Simulation summary

We ran r2SCAN on HSE06 geometries on a F_i-O_i pair in 4H-CSi (space group #186) (4H polytype, charge 0, spin 1/2, about Cs symmetry, nucleus: Si with 1 O at 1.75 Å, 1 F at 1.80 Å and 3 C at 1.89 Å, 2.72 Å from the atom with the most spin) (remark: this charge is never the stable one) and found that its local spin population from Voronoi analysis is 0.019 electrons. We ran r2SCAN on an O atom (bonded to 2 Ga and 2 Zn; to 1 Ga and 2 Zn without the defect; 2.44 Å from the defect) at interstitial H (charge -1; as H on metal; nearest metals Ga at 1.6 Å, Zn at 1.8 Å, Zn at 2.8 Å, Ga at 2.9 Å and Ga at 2.9 Å) in amorphous Ga-Zn-O with Ga:Zn = 1:2 (remark: not checked against measurements; a learned potential made the glass; usually not the lowest form at this charge; without the cell's charged background, about 0.2 eV higher per unit of positive charge; with the core hole its sign may differ) and found that its initial-state O 1s core-level shift (CLS) from the mean O binding energy in the defect-free film is -0.47 eV and its O 1s binding energy shift in the initial-state approximation, relative to the same atom without the defect is -0.13 eV. We ran transition-state theory on rev-vdW-DF2//r2SCAN+rVV10 on the reaction As (adatom) + P (top layer) → As (top layer) + P (adatom) (an adatom's exchange into the top layer) on clean (110) face of GaP (1.25 nm² surface cell) (remark: not checked against measurements; a lower path may exist) and found that its common logarithm of the reaction rate constant over the barrier (s⁻¹) at T = 400 °C is 4.2, its common logarithm of the reaction rate constant over the barrier (s⁻¹) at T = 550 °C is 5.7 and its common logarithm of the reaction rate constant over the barrier (s⁻¹) at T = 700 °C is 6.7. We ran ωB97M-V//ωB97X-D3(BJ) on gaseous FeH(CO)3⁻ (anion of: tricarbonylhydridoiron) (remark: a ground state's spin is unsure) and found that its multiplicity of the electronic ground state is 3. We ran HSE06 on an O vacancy in amorphous In-Ga-Zn oxide (In:Ga:Zn = 3:2:1) (174-atom sample no. 3, Fermi level at the conduction band minimum, against ½O2) (remark: a learned potential made the glass; not checked against measurements; corrected for the glass's own relaxation) and found that its E_form,min + E_mig (long-range), charge +2 is 3.06 eV. When a Ga vacancy near the interface of amorphous SiO2 on amorphous InGaZnO4 (model 2) (in the amorphous InGaZnO4, 2.4 Å away from interface 1) is calculated with r2SCAN (remark: one site in one model; the glass itself may hold the carrier; the defect moves or rebonds away from this site; includes a wider rearrangement of the stack; the same calculation in HSE06 missed its lab check), the E(+1/-1) − E_V, with E_V of amorphous InGaZnO4 is 0.93 eV and the E(-1/-3) − E_V, with E_V of amorphous InGaZnO4 is 0.97 eV. We ran PBE0-D3(BJ) on the gas-phase reaction PMe2(NCO) → PMe2 + NCO and found that its P-N bond distance to the departing ligand in the reactant complex is 1.717 Å, its summed Wiberg-Mayer bond order to the departing ligand is 0.82, its relaxed force constant of the dissociating bond is 311 N/m, its net Bader charge on the leaving group in the reactant is -0.78 e and its electronic bond dissociation energy without fragment relaxation is 390 kJ mol⁻¹. We ran a collision-limit estimate on ωB97M-V//PBE0-D3(BJ) on the gas-phase reaction SnMe3(SMe) → SnMe3 + SMe (remark: not checked against measurements) and found that its maximum possible log10 k∞ at 200 °C, k∞ in s⁻¹ is -14.7, its maximum possible log10 k∞ at 300 °C, k∞ in s⁻¹ is -9.0 and its maximum possible log10 k∞ at 400 °C, k∞ in s⁻¹ is -4.9. When a B atom (bonded to 3 Cl, and to N of the surface) of intact adsorbed BCl3 on AlN(0001), with NH2 on three in four of the top Al atoms and NH3 on the rest (coverage 1.00 per nm²) is calculated with r2SCAN ΔSCF on r2SCAN+rVV10 geometries (remark: its lab check passed, but had no case like this; the slab has an unscreened polarization field; the slab's own field lowers the top's lines by roughly 0.55 eV against the substrate's), the B 1s XPS peak position on a binding-energy scale zeroed at the adsorbate-free surface's vacuum level and calibrated with one measured line is 196.53 eV. When the cleavage of the Si–Ge bond by HF in water for the SiH(OH)2-GeH3 cluster model of SiGe (3 additional explicit water molecules, 1 M etchant, associative mechanism) is calculated with ωB97M-V/C-PCM//B3LYP-D4 (remark: this method missed its lab check), the G(reactant complex) − G(separated reactants) at 25 °C is 23.5 kJ mol⁻¹, the free energy of TS1 with respect to the isolated reactants at 25 °C (Si–F formation with 2 H transfers) is 66.0 kJ mol⁻¹, the Gibbs free energy of the first intermediate (adduct) relative to the separated reactants at 25 °C is 54.0 kJ mol⁻¹, the free energy of the second transition state (Si–Ge bond breaking) relative to the isolated reactants at 25 °C is 60.1 kJ mol⁻¹, the ΔG of the second intermediate vs. separated reactants (bond broken, new group bound to the center, 25 °C) is 34.4 kJ mol⁻¹ and the product-complex free energy at 25 °C, referenced to the free reactants is -100.6 kJ mol⁻¹. We ran rev-vdW-DF2//r2SCAN+rVV10 on (cyclopentadienyl)tris(dimethylamido)hafnium adsorbed on a full inhibitor layer of ethanol (bound by EtOH → C2H5O* + ½ H2; 5.7 per nm²), less one molecule per cell, on clean Ru(0001) surface (1.57 nm² supercell) (remark: not checked against measurements) and found that its energy of molecular adsorption, with negative values meaning bound is -0.59 eV. When H loss from hfac* to give CF3C(O)CC(CF3)O* and H* on the (111) surface of iridium (hfac: hexafluoroacetylacetonate) is calculated with rev-vdW-DF2 (remark: this method missed its lab check), the energy barrier for the surface reaction from the adsorbed initial state is 0.68 eV. We ran r2SCAN+rVV10 on the reaction InCl(g) → InCl* (adsorption of a growth species) on H-capped (2×2) InP(001) (one H on each dimer, 1.39 nm² cell) (remark: not checked against measurements) and found that its adsorption energy (negative if bound) is -1.07 eV. We ran DD-r2SCAN on a H_i center in α-Al2O3 (charge-state-specific ground-state geometry) (remark: not checked against measurements) and found that its relaxation volume at charge +1, Fermi level at the top of the valence band is 3.0 Å3, its V_rel (q = +1, E_F = CBM) is 11.0 Å3, its change in formation energy per unit tensile biaxial strain in the (001) plane for charge state +1 with the Fermi level at the valence band maximum is 24 meV/%, its dE_f/dε for uniaxial stress ∥ [100] (ε > 0 in tension, q = +1, E_F = E_VBM, min. over orientations) is -22 meV/% and its maximum strain derivative of the defect formation energy over orientations, uniaxial tension along [100], charge state +1, Fermi level at the VBM is 31 meV/%. When L21 Cu2InSc is calculated with RPBE (remark: not checked against measurements), the squared free-carrier (Drude) plasma energy is 22.8 eV². We ran ωB97M-V//ωB97X-D3(BJ) on gaseous Ta(OEt)2 (name: diethoxotantalum) (remark: a ground state's spin is unsure; spin-contaminated) and found that its E(cation, optimized) − E(cation, neutral geometry) is -0.41 eV. We ran ωB97M-V without VV10//ωB97X-D3(BJ) on gaseous FeO(OH)2 (name: dihydroxooxoiron) (remark: not checked against measurements) and found that its static electronic polarizability (α_xx + α_yy + α_zz)/3 is 6.70 Å3. We ran r2SCAN-D4//ωB97X-D3(BJ) on the dissociation of an isolated HfF3Cl molecule into HfF3 and Cl⁻ upon capture of a free electron (remark: not checked against measurements) and found that its thermochemical onset at 0 K is 1.74 eV. We ran ωB97X-D3(BJ) on an intermediate of the gas-phase ligand exchange MoOCl3 + AlI3 → MoOCl2I + AlClI2 (doublet, with both the old and the new bonds) and found that its Mo-Cl bond length (bond that breaks during the reaction) is 2.47 Å, its Mayer bond order of the reaction's scissile Mo–Cl bond is 0.61, its Al-I bond length (bond that breaks during the reaction) is 2.59 Å, its Mayer bond order of the reaction's scissile Al–I bond is 0.67, its Mo-I internuclear distance for the bond formed in going from reactants to products is 2.73 Å and its bond order (Mayer) of the Mo–I bond formed on going from reactants to products is 0.80. When the reaction CH3* + H* → CH4(g) (recombinative desorption) at two neighbouring top atoms (Ga-CH3 and Ga-H) on otherwise H-covered GaN(0001) (H on three top atoms in four, 1.05 nm² cell) is calculated with transition-state theory on rev-vdW-DF2//r2SCAN+rVV10 (remark: r2SCAN+rVV10 missed its lab check on barriers), the common logarithm of the reaction rate constant over the barrier (s⁻¹) at T = 700 °C is 1.2, the common logarithm of the reaction rate constant over the barrier (s⁻¹) at T = 900 °C is 3.3 and the common logarithm of the reaction rate constant over the barrier (s⁻¹) at T = 1100 °C is 4.7. We ran rev-vdW-DF2 on r2SCAN+rVV10 geometries on one Nb atom on free-standing pristine monolayer 1T-TiS2 (remark: not checked against measurements; a lower state that displaces an atom of the sheet isn't counted) and found that its energy barrier for passing through the monolayer from its lowest-energy site is 1.62 eV. When the ISF in Ga0.75Al0.25P (zinc blende, random alloy, (111) fault plane) (unsegregated) is calculated with r2SCAN, the normal displacement across the fault (positive for expansion) is 0.031 Å. When the band of the symmetric C-H stretch of CH3 bonded to N (one mode per cell) at the reacting site after the step N-H* + SiMe2(NMe2)2 → N-SiMe(NMe2)2* + CH4 on β-Si3N4(0001) surface terminated with 6.0 NH2 and 6.0 NH per nm² (cell area 1.5 nm²) is calculated with rev-vdW-DF2 (remark: such values missed their lab check in r2SCAN+rVV10; the product may have lower forms), the harmonic vibrational wavenumber ν̃ is 2852 1/cm. When CH2* + O* → CH* + OH* on Rh(111) is calculated with r2SCAN+rVV10//rev-vdW-DF2 (remark: not checked against measurements; the slab's lower magnetic state isn't used), the surface reaction energy ΔE, each adsorbate in its own cell is -0.37 eV. We ran r2SCAN+rVV10+SOC on the Se divacancy (both sites in one atomic plane) in a puckered GeSe monolayer in vacuum (remark: the same atoms are lower as another defect; such values missed their lab check) and found that its ε(+/0) − E_v is 0.00 eV, its E_c − ε(+/0) is 1.57 eV, its ε(+1/0) vs. vacuum is -4.97 eV, its ε(0/-) − E_v is 1.23 eV, its E_c − ε(0/-) is 0.34 eV and its ε(0/-1) vs. vacuum is -3.74 eV. When the reaction O-[C4H12NSi]* + Zr(NMe2)4 → O-Zr(NMe2)3* + [C4H12NSi]NMe2* (Zr(NMe2)4 = tetrakis(dimethylamido)zirconium) at a full inhibitor layer of bis(dimethylamino)dimethylsilane (bound by SiMe2(NMe2)2 + H* → SiC4H12N* + C2H7N; 2.3 per nm²) on hydroxylated m-ZrO2(-111) surface (4.5 bridging OH/nm²) (supercell area 1.33 nm², p_gas = 10 Pa) is calculated with transition-state theory on r2SCAN+rVV10 (remark: not checked against measurements; from a constrained structure, not a true saddle; the final products' energy is unknown; the reference layer relaxed to a lower form; with estimated vibrations), the log10 of the net rate per site in s⁻¹ at 150 °C, for this reaction in the absence of competing ones is -47.7, the log10 of the net rate per site in s⁻¹ at 250 °C, for this reaction in the absence of competing ones is -40.1 and the log10 of the net rate per site in s⁻¹ at 350 °C, for this reaction in the absence of competing ones is -35.0. When the EI fragmentation Y(OH)3 + e⁻ → [OH]⁺ + Y(OH)2 + 2e⁻ (gas phase) is calculated with B2GP-PLYP-D3(BJ)//ωB97X-D3(BJ) (remark: not checked against measurements), the thermochemical onset at 0 K is 18.20 eV. We ran B2GP-PLYP-D3(BJ)//ωB97X-D3(BJ) on the gas-phase dissociation Sn(OH)(OiPr) → Sn(OH) + OiPr (remark: not checked against measurements) and found that its bond dissociation energy at 0 K is 3.68 eV. When WOBr2⁺ → Br⁺ + WOBr in the gas phase is calculated with ωB97M-V//ωB97X-D3(BJ) (remark: not checked against measurements), the energy of dissociation at 0 K is 7.07 eV. When the elementary step SiH2SiH2_ad → 2 SiH2_ad on Si-terminated CoSi2(111) is calculated with harmonic transition-state theory on RPBE//rev-vdW-DF2 (remark: no saddle was found on the path), the log10 of the reverse rate constant in s⁻¹ at 300 °C, per site at unit coverages is 12.3. We ran ωB97M-V/SMD//B3LYP-D4 on Si–O bond cleavage in SiF3-OSi(OH)3 (a cluster model of SiO2) by aqueous F⁻ in the presence of NH4⁺ (1 M pre-complexed etchant, +3 explicit H2O, associative route) (remark: this method missed its lab check) and found that its electronic energy ΔE of the prereaction complex referenced to the free reactants is -67.6 kJ mol⁻¹, its electronic energy of the Si–F bond-forming first transition state with respect to the separated reactants is -63.3 kJ mol⁻¹, its electronic energy change from the separated reactants to the first intermediate (adduct) is -113.1 kJ mol⁻¹, its TS2 electronic energy referenced to the free reactants (Si-O bond-forming step) is -97.7 kJ mol⁻¹, its E_elec rel. to isolated reactants (2nd intermediate, adduct) is -113.8 kJ mol⁻¹ and its ΔE‡ of TS3 for 2 H transfers, measured from the separated reactants is -79.3 kJ mol⁻¹. When gas-phase negative ion formation via e⁻ + ReF6 → ReF5⁻ + F is calculated with CCSD(T)//ωB97X-D3(BJ) (remark: not checked against measurements; some of this molecule's thresholds have a large triples correction), the thermochemical onset at 0 K is 0.44 eV.